Computed values

Crystal  Symmetry  Case  Theory  Remark  Result
AlN(000-1) covered with H  -  reaction CH3(g) + H* → CH4(g) (abstraction by a radical) at a surface N atom, H on three top atoms in four, 1.00 nm² cell  r2SCAN+rVV10  not checked against measurements  adsorption energy before reaction (negative if bound) -0.21 eV; reaction energy (from the separated reactants to the separated products) 0.04 eV; reaction energy (from the separated reactants to the adsorbed products, before desorption) -0.14 eV; desorption energy of the gaseous product 0.19 eV
the gas-phase ligand exchange RhCl(PF3)2 + Al(C2H5)3 → Rh(C2H5)(PF3)2 + Al(C2H5)2Cl  -  -  PBE0-D3(BJ)//ωB97X-D3(BJ)  not checked against measurements  reaction enthalpy at 298 K -109.5 kJ/mol
4H-SiC  -  B_Si–Sc_Si pair, 4H polytype, charge 0, C1 symmetry, local vibrational mode: the 2nd highest of 3, mostly of atoms other than the defect's B, in a phonon gap  HSE06 at r2SCAN's lattice  its lab check passed, but had no case like this  harmonic wavenumber 688 cm-1
amorphous Ga-Zn oxide (Ga:Zn = 5:1)  -  O atom (bonded to 2 Ga and 1 Zn; 2.89 Å from the defect) at interstitial H (charge -1; as H on metal; nearest metals Ga at 1.7 Å, Zn at 1.7 Å, Ga at 3.0 Å, Ga at 3.1 Å and Ga at 3.2 Å)  r2SCAN  such values missed their lab check; a learned potential made the glass; usually not the lowest form at this charge; includes a lasting rearrangement of the glass  quadrupole coupling C_Q of ¹⁷O 5.05 MHz; field-gradient asymmetry η 0.47
trimethylsilylated α-cristobalite SiO2(101) (2.4 OSiMe3/nm², 2.4 OH/nm²)  -  C atom (in a molecule with no bond to the surface; bonded to H, C and N; 0.2 Å above the adsorbate-free surface's top heavy atom) of intact adsorbed imidazole, coverage 0.61 per nm²  r2SCAN+rVV10  one of several forms of this termination  bond length C-H 1.08 Å; bond length C-C 1.37 Å; bond length C-N 1.37 Å
amorphous indium-gallium oxide (1:2 In:Ga)  -  Ga atom (neighbours O at 1.85, 1.85, 1.87 and 1.90 Å; nearest metal In at 2.97 Å; 3.08 Å from the defect) at an O vacancy holding one H (charge 0; as H on metal; the missing O was bonded to 3 Ga; nearest metals Ga at 1.6 Å, Ga at 2.2 Å, Ga at 2.6 Å, Ga at 2.8 Å and Ga at 3.1 Å)  LAK on r2SCAN geometries  not checked against measurements; a learned potential made the glass; the isotropic part lacks core polarization; this form is never the stable one in HSE06  isotropic ⁶⁹Ga hyperfine coupling 16.7 MHz; principal ⁶⁹Ga hyperfine value (smallest in size) 15.4 MHz; principal ⁶⁹Ga hyperfine value (middle in size) 15.7 MHz; principal ⁶⁹Ga hyperfine value (largest in size) 19.0 MHz
HfZrO4  Pc, #7  Ga_Hf–Ta_Hf pair, an ordered alloy, in its lowest form at each charge  DD-r2SCAN  not checked against measurements  transition level above valence band (0/-1) 5.31 eV; pressure coefficient of the transition level's height above the valence band (0/-1) 19 meV/GPa; pressure coefficient of the transition level's depth below the conduction band (0/-1) -5 meV/GPa
amorphous indium-zinc oxide (1:2 In:Zn)  -  Zn atom (bonded to 4 O and 1 H; to 5 O without the defect; 1.94 Å from the defect) at an O vacancy holding one H (charge -1; as H on metal; the missing O was bonded to 2 In and 2 Zn; nearest metals In at 1.9 Å, Zn at 2.1 Å, Zn at 2.1 Å, In at 2.2 Å and Zn at 3.5 Å)  r2SCAN  not checked against measurements; a learned potential made the glass; it may ionize in a larger cell; metals trap two of the electrons, and in HSE06 such forms are almost never as stable as charge +1; without the cell's charged background, about 0.2 eV higher per unit of positive charge; with the core hole its sign may differ  initial-state Zn 1s binding-energy shift (relative to its element's mean in the defect-free film) -0.09 eV; initial-state Zn 1s binding-energy shift (relative to the same atom without the defect) 0.62 eV
amorphous SiO2 between Mo(110) electrodes with 1.8 more O per nm²  -  O atom (bonded to 2 Si at 1.62 Å with an angle of 126°; 3.4 Å from the defect's centre; 4.2 Å into the amorphous SiO2 from the electrode's outer plane) at interstitial F (1.7 Å into the amorphous SiO2 from the electrode's outer plane) in a stack  r2SCAN  one small model of the interface; the stack has a lower, rebuilt form  Bader charge of O (ground state) -1.68 e; gain of electrons on the atom with a core hole (in the bands within about 1 eV of the Fermi level) 0.00
interstitial Si inside the layer in free-standing monolayer WSi2N4  -  -  dielectric-dependent range-separated hybrid r2SCAN  -  most stable charge with Fermi level in mid gap 0.00 e; highest stable charge 1 e; lowest stable charge -1 e
nickel at a Σ = 19 (331)[1-10] symmetrical tilt boundary in an fcc copper bicrystal  -  one solute atom per 1.11 nm²  PBEsol  only its sign in r2SCAN was checked against measurements  Rice-Wang change in the work of separation per solute atom (negative if embrittling) (solute at its most stable site on either fracture surface) 0.08 eV
amorphous indium-gallium oxide (1:5 In:Ga)  -  O atom (bonded to 3 Ga; 3.39 Å from the defect) at interstitial H (charge -1; as a hydroxyl; nearest metals Ga at 2.2 Å, Ga at 2.4 Å, In at 2.7 Å, In at 3.0 Å and Ga at 3.2 Å)  LAK on r2SCAN geometries  such values missed their lab check; a learned potential made the glass; metals trap two of the electrons, and in HSE06 such forms are almost never as stable as charge +1; includes a lasting rearrangement of the glass  quadrupole coupling C_Q of ¹⁷O 5.05 MHz